Calculated properties

hydroxylated monoclinic HfO2(-111) surface (2.3 terminal OH/nm², 2.3 bridging OH/nm²), surface O atom (bonded to 3 Hf, and to Hf of the adsorbate; 1.4 Å below the adsorbate-free surface's top heavy atom) beside the adsorbed product of the step O-H* + O-Hf(C5H5)(NMe2)2* → (O)2Hf(C5H5)(NMe2)* + HNMe2 (earlier: HfCp(NMe2)3 binds at O-H and loses NMe2 as HNMe2), areal coverage of 0.76 per square nanometer by HSE06 ΔSCF on r²SCAN+rVV10 geometries (remark: its lab check passed, but had no case like this; the product may have lower forms) → O 1s BE (vs. E_vac of the adsorbate-free surface, one-point calibration to experiment) 535.32 eV, O 1s CLS relative to the substrate component 0.13 eV
Al3Ti [I4/mmm], substitutional Mg on the Al site (MgAl), Wyckoff position 2b (Al), D0_22 phase by GGA-PBEsol (remark: not checked against measurements) → formation energy relative to the most stable Mg site in the extreme Al-rich limit, where a native defect has zero formation energy 1.17 eV, formation energy relative to the most stable Mg site in the extreme Ti-rich limit, where a native defect has zero formation energy 0.00 eV, formation energy above that of the most favorable Mg site, for chemical potentials at the middle of their allowed range 0.00 eV
a-HfSiO4, reaction Hf-O + NH3 → Hf-NH2 + H-O of one molecule with one Hf-O bond, for one 1.93 Å Hf–O bond chosen for its low-energy transition state, attacked Hf coordinated by 6 O, leaving O by 2 Hf, Hf–O–Hf angle 144° by r²SCAN on r²SCAN+rVV10 geometries (remark: barely checked against measurements; a learned potential made the glass; other bonds change too; probably about 0.2 eV too low, to judge by coupled cluster on molecules; the search is unsure in glasses with a metal; includes the molecule's move from another atom, where it may react more easily; the attacked bond doesn't fully break) → reaction barrier measured from the molecule's most stable state beside the bond 0.43 eV
a Si dangling bond (backed by three C) near the interface of SiO2 on the polar faces of 4H-SiC, 0.8 Å into the 4H-SiC from interface 1, the Si face, (0001), of 4H-SiC against SiO2, total charge 0, reaction: Si-H + H2O → Si-OH + H2 by HISS (remark: one path at one site in one model; not checked against measurements) → E_IS − [E(neutral passivated site) + E(H2O, gas)] -0.26 eV, E(TS) w.r.t. isolated passivated site (q = 0) + gas-phase H2O 1.92 eV, ΔE of the final state (reference: passivated site alone at q = 0 and free H2O) -0.28 eV
amorphous SiO2 surface with an OH density of 4.1 nm⁻², reaction O-H* + SiMe3Cl → O-SiMe3* + HCl (SiMe3Cl = chlorotrimethylsilane), 1.45 nm² supercell, gas pressure 10 Pa by transition-state theory on rev-vdW-DF2//r²SCAN+rVV10 (remark: this method missed its lab check on sticking probabilities; one patch of a glass that a learned potential made; the slab has a lower form) → log10(r_net / s⁻¹) per site at 150 °C, competing reactions neglected -8.5, log10(r_net / s⁻¹) per site at 250 °C, competing reactions neglected -7.0, log10(r_net / s⁻¹) per site at 350 °C, competing reactions neglected -6.0, log10(r_net / s⁻¹) per site at 450 °C, competing reactions neglected -5.3
aqueous cleavage of the Si-O bond of SiF3-OSiH3 (a cluster model of SiO2) by water (helped by NH4⁺), plus 3 explicit H2O, etchant conc. 1 M, proceeding associatively by LC-ωPBE-D3(BJ)/SMD//B3LYP-D4 (remark: this method missed its lab check) → Gibbs free energy of the third intermediate (adduct) relative to the separated reactants at 25 °C 32.8 kJ mol⁻¹, relative Gibbs energy of TS4 (Si-O bond breaking, 25 °C, separated reactants set to zero) 46.8 kJ mol⁻¹, G_rel of the product complex (25 °C, reference: infinitely separated reactants) 35.2 kJ mol⁻¹
B-doped wurtzite GaN with B on 8.33% of cation sites, (0001)-oriented film at -2% biaxial strain, single Ga44B4N48 special quasirandom structure, monodomain by r²SCAN+rVV10 → clamped-ion contribution to the piezoelectric constant e33 -0.94 C m⁻², ionic contribution to the piezoelectric coefficient e33 1.19 C m⁻², clamped-ion elastic constant C33 524 GPa
InGaZnO4 in a low-density amorphous state at 4.75 g/cm³, O vacancy holding one H (charge 0; as H on metal; the missing O was bonded to 2 In and 1 Ga; nearest metals Ga at 1.7 Å, In at 1.9 Å, Ga at 3.3 Å, In at 3.4 Å and Zn at 3.7 Å) by HSE (remark: not checked against measurements; a learned potential made the glass) → energy relative to the average of the states with one more and one fewer electron (positive means this form is never stable) 0.09 eV
In-Ga-Zn oxide (amorphous, 1:1:2 metal atomic ratio), Ga atom (bonded to 4 O; 3.68 Å from the defect) at interstitial H (charge -1; as a hydroxyl; nearest metals Zn at 2.4 Å, Ga at 2.6 Å, Ga at 2.7 Å, Zn at 3.0 Å and Ga at 3.0 Å) by LAK on r²SCAN geometries (remark: such values missed their lab check; a learned potential made the glass; metals trap two of the electrons, and in HSE06 such forms are almost never as stable as charge +1) → ⁷¹Ga quadrupolar coupling constant C_Q 9.3 MHz
beta-Si3N4 [P63/m], Sb on N's site, charge +1, spin 1/2, on the N site with 3 Si at a mean 1.74 Å, about Cs symmetry, nucleus: Si with 4 N at 1.70 to 1.84 Å, 4.99 Å from the atom with the most spin by HSE (remark: this charge is never the stable one; the isotropic part lacks core polarization) → ²⁹Si A-tensor principal component of least magnitude -11.0 MHz, ²⁹Si principal hyperfine coupling constant (intermediate in magnitude) -11.3 MHz, largest-magnitude principal component of A(²⁹Si) -14.0 MHz
gaseous TaF5(SMe2), name: (dimethyl sulfide)pentafluorotantalum by binary-encounter-Bethe (BEB) theory on Hartree-Fock orbitals with an ωB97M-V threshold (remark: not checked against measurements; Hartree-Fock's electronic state may differ from DFT's) → maximum total electron-impact ionization cross section 15.6 Å², electron energy E_max at peak ionization cross section 100 eV
sinoite (Si2N2O), C–vacancy defect pair (CN–VO), charge +2, spin 1/2, about C1 symmetry, nucleus: Si with 1 O at 1.61 Å, 2 N at 1.70 to 1.75 Å and 1 C at 1.80 Å, 1.8 Å from the atom with the most spin by PBEsol on HSE06 geometries (remark: the isotropic part lacks core polarization) → A_iso(²⁹Si) 28.8 MHz, ²⁹Si anisotropic HFCC A_aniso (A∥ = A_iso + 2A_aniso) -1.25 MHz
first transition state in the aqueous cleavage of the Ge-Ge bond of Ge(GeH3)F2-GeH3 (a cluster model of germanium) by HF, 3 further explicit waters, etchant at 1 mol/L, direct path with no adduct; at this point: Ge-F forms, Ge-Ge breaks and 2 H transfers by B3LYP-D4/C-PCM (remark: the vibrations don't confirm a saddle) → d(Ge–Ge) for the bond to the leaving group 3.664 angstrom, imag. freq. (abs. value) 24 cm^-1, forming Ge–F bond distance 1.786 angstrom, angle between the incoming and leaving groups at the reaction center 82 deg
an isolated pair of neutral N and Sn atoms, lowest electronic state found, head-on collision, by centre-of-mass energy by scalar-relativistic r²SCAN (remark: not checked against measurements) → distance of closest approach r_0 at E = 1 eV 1.503 angstrom, distance of closest approach r_0 at E = 3 eV 1.443 angstrom, distance of closest approach r_0 at E = 10 eV 1.313 angstrom, distance of closest approach r_0 at E = 30 eV 1.132 angstrom, distance of closest approach r_0 at E = 100 eV 0.881 angstrom, distance of closest approach r_0 at E = 300 eV 0.658 angstrom
In-Ga-Zn oxide (amorphous, 5:1:3 metal atomic ratio), O atom (bonded to 2 In and 1 Ga at 1.84 to 2.29 Å), defect-free quenched configuration #1 by r²SCAN with semicore states (remark: such values missed their lab check; a learned potential made the glass) → ¹⁷O QCC (C_Q) -3.11 MHz
Al3Sc [Pm-3m], free-standing 0.72 nm thick (110) film, 5 atomic layers, both faces Al-terminated, with 4.2 H atoms/nm² adsorbed in an ordered layer on the top face by r²SCAN (remark: this method missed its lab check on elements' work functions) → (Φ_top + Φ_bottom)/2 4.11 eV